[HSE] 2H-AlN, S dopant on a N site, net magnetization 0 μB (q = +1), 1 μB (q = 0) (remark: such energies were too low in their lab check): vertical photoionization energy for electron emission from charge state 0 = 1.70 eV, Eem for hole capture at q = 0 (vertical, if radiative) = 3.89 eV
[RPBE//r²SCAN+rVV10] α-AlF3(11-20), reaction AlBr2* + F* + HBr(g) → AlBr3* + HF(g) at a top Al atom (originally bonded to 5 F), 1.39 nm² supercell (remark: not checked against measurements; a state may be metastable): reaction energy of ligand uptake = 0.76 eV
[r²SCAN + Kubo-Greenwood on PBEsol geometries] Mo (space group Im-3m), Zr randomly substituted for Mo, 6.0 defects per 100 lattice sites, static lattice, directionally averaged: residual resistivity ρ0 = 6.4 μΩ cm, ratio of residual resistivity ρ0 to defect content = 1.1 μΩ cm per % of sites
[r²SCAN] P42/nmc tetragonal ZrO2, Tb on 12.5% of cation sites, compensating O vacancies on 3.12% of O sites, zero external stress, random alloy modelled by one Zr28Tb4O62 SQS (remark: the same calculation in r2SCAN+rVV10 missed its lab check; a more distorted form of the stress-free polar phase is lower): E − E_Pca2_1 = -44.5 meV per formula unit
[HSE06 at r²SCAN's lattice] diamond (C), S at a substitutional site neighboring S at a substitutional site, defect charge +2, point group C3v: mean S–C distance over 3 neighbors of the defect S with the shorter nearest-C distance = 1.657 Å, average S–C bond length (3 bonds) for the defect S atom farther from its nearest C = 1.676 Å
[ωB97M-V/SMD//B3LYP-D4] second transition state in the aqueous cleavage of the Sn-O bond of Sn(OH)3-OGa(OH)2(H2O) (a cluster model of an oxide of In, Ga, Zn or Sn, such as IGZO or ITO) by HF with H3O⁺, 3 further explicit waters, etchant at 1 mol/L, its parts already together, a path on which the metal first binds the new group; at this point: 2 H transfers: Wiberg bond order (WBO) of the tin–oxygen bond to the leaving group = 0.19
[optB88-vdW//rev-vdW-DF2] SiHCl3* dissociating to SiHCl2* + Cl* on Co/Si-terminated CoSi(100) at 3.2 Me-amd/nm², 1.56 nm² cell, Me-amd: N,N'-dimethylacetamidinate (remark: not checked against measurements; the layer rearranges into a lower form than its reference; the layer has a lower arrangement that the search missed): reaction energy with each species adsorbed separately = -0.52 eV
[HSE06 ΔSCF on r²SCAN+rVV10 geometries] (2×1)-reconstructed Si(100) surface with one Si–OH and one Si–H per dimer, all Si–OH on the same side of the row, Nb atom (bonded to 5 Cl, and to O of the surface) of intact adsorbed NbCl5, θ = 0.85 nm⁻² (remark: its lab check passed, but had no case like this; the surface is metastable, as it has a lower form; its calibration, in a metal, may not carry over; less sure, as electrons probably drifted into a level that the hole pulls down; less sure for a transition metal in a compound): Nb 3d5/2 BE (vs. E_vac of the adsorbate-free surface, one-point calibration to experiment) = 211.53 eV
[r²SCAN with HSE06 band edges] B-Nb2O5, Rh dopant on a Nb site, μi = μi(pure element) for every species (remark: not checked against measurements): formation energy ΔEf with the Fermi level at the center of the bandgap = 8.62 eV, energetically most favorable charge state, Fermi level halfway between VBM and CBM = -1 e
[RPBE] Si₂Ge-back-bonded Ge dangling bond near the interface of SiO2 with strain-free Si0.5Ge0.5(001), 1.4 Å into the Si0.5Ge0.5 from interface 1, total charge 0, reaction: Ge• + H2O → Ge-OH + H (remark: one path at one site in one model; the released atom ends up bonded, not free; more than one step, with one saddle converged; not checked against measurements): Ea (forward) = 1.46 eV, activation energy of the reverse reaction = 0.65 eV
[r²SCAN on HSE06 geometries] A-type La2O3, Si dopant on a La site, charge 0, spin 1/2, about Cs symmetry, nucleus: La with 7 O at 2.37 to 2.84 Å, 3.92 Å from the atom with the most spin (remark: this charge is never the stable one; probably depends on the cell's size): site spin magnetisation (Voronoi-cell integration) = 0.047 electrons
[RPBE on rescaled r²SCAN geometries] Hf (space group P6_3/mmc), interstitial C, p(CH4) = p(H2) = 1 bar, assuming no compound formation (remark: the same calculation in r2SCAN missed its lab check on heats of solution; beyond the dilute limit, so only a formal value): log₁₀ solubility of C (C/host atomic ratio) at 100 °C = 16.2, log₁₀ solubility of C (C/host atomic ratio) at 400 °C = 11.3, log₁₀ solubility of C (C/host atomic ratio) at 800 °C = 9.3
[ωB97X-D3(BJ)] reactant-side complex (gas-phase protolysis, SiH2FN(CH3)2 + HF → SiHF2N(CH3)2 + H2), spin singlet: H–H distance (bond formed in the reaction) = 2.97 Å, bond order (Mayer) of the H-H bond created by the reaction = 0.00
[rev-vdW-DF2] Si(CH3)2(CHCH2) adsorbed on Al/Cu-terminated θ-CuAl2(101): net charge of the adsorbed species by Bader analysis = -1.48 e, adsorption-induced work function change at a coverage of one adsorbate per 1.41 nm² = -0.30 eV, upper end of the adsorbate's harmonic vibrational spectrum = 3020 cm-1
[r²SCAN+rVV10//rev-vdW-DF2] MoSi2(110) surface step SiHBr3(a) → SiBr3(a) + H(a) (tetragonal phase, Mo/Si-terminated) (remark: the same calculation in rev-vdW-DF2 missed its lab check; it probably has a faster way to split; the saddle is mainly another motion than the bond's breaking): activation barrier relative to the adsorbed reactant = 0.25 eV, ETS − E(gas-phase reactant) = -2.06 eV
[rev-vdW-DF2] clean Cu(100) single-crystal surface, ordered monolayer of the carboxylic acid C12H25NO2 (R-COOH → RCOO* + ½ H2, R = 11-aminoundecyl), molecules packed at 4.51 per nm², 2 to a cell (remark: this kind of calculation missed its lab check; such changes were mostly too negative): coating-induced work function change = -1.57 eV